At the DFT-PBEsol level, LaRu4P12 in Im-3 (-1.5% biaxial strain in the (001) plane) shows a density of states N(E) averaged over approximately EF ± 0.4 eV of 0.165 states/eV per atom, a strain energy of 7.921 meV/atom and an avg. in-plane stress (+ = tension) of -5.550 GPa.